* LaMg (Imma): LAK N(E) within ~0.2 eV of EF 0.842 states/eV per atom, Fermi velocity averaged over the Fermi surface 3.718 10⁵ m/s
* InGaS3 (Cmc21): r²SCAN+D3(BJ) formation energy from the elements -0.9 eV per atom
* ScZn₂Ge (P4/mmm): hybrid DFT (HSE06) incompressibility 84 GPa
* V₂AlZn₅ (C222): MACE-MPA-0 (machine-learned potential) incompressibility 105 GPa
* Ru₂AuAl₃ (Cmmm): r²SCAN-L N(E) within ~0.2 eV of EF 0.217 states/eV per atom
* ZrV₄W (F4̄3m): hybrid DFT (HSE06) mean atomic volume 15 A^3/atom
* Ta₃VW₄ (P4/mmm): hybrid DFT (HSE06) lowest optical phonon frequency at Γ (imaginary shown as negative) 22.71 cm^-1
* Li2SiSe2S (Cc): DFT-PBEsol low-frequency dielectric constant 8
* YHBr2 (P63/mmc): PET-MAD-S 1.6+D3(BJ) (machine-learned potential) incompressibility 29 GPa
* VWCu₂ (Cmmm): hybrid DFT (HSE06) aggregate shear-wave velocity VS 2.432 km s⁻¹, Debye temperature from elastic constants 344.6 K
* K₂RbYI₆ (R3): DFT (r2SCAN) lowest optical phonon frequency at Γ (imaginary shown as negative) 27.16 cm^-1, relative permittivity εr (electronic contribution, averaged over directions) 2.922, orientationally averaged refractive index in the long-wavelength limit 1.710, Δn (ne − no) 0.004
* Ta₅NbCN₂ (P3m1): PET-OMat-S (machine-learned potential) Hill shear modulus 95.50 GPa, VRH Young's modulus 253.3 GPa, C11 384.1 GPa, C12 142.2 GPa, C13 179.1 GPa, C33 421.9 GPa
* AgAlO2 (P63/mmc), -0.75% biaxial strain in the (11-20) plane: DFT-PBEsol calculated smallest direct gap 2.723 eV
* Cs₂AgIrCl₆ (Fm3̄m): DFT (r2SCAN) formation energy from the elements -1.4 eV per atom
* Cs₂KCo₃Se₆ (C2/m), -2.4% biaxial strain in the (100) plane: GLLB-SC calculated electronic band gap 1.0 eV
* CaCu₄Zn₂ (I4/mmm): hybrid DFT (HSE06) mean atomic volume 15 A^3/atom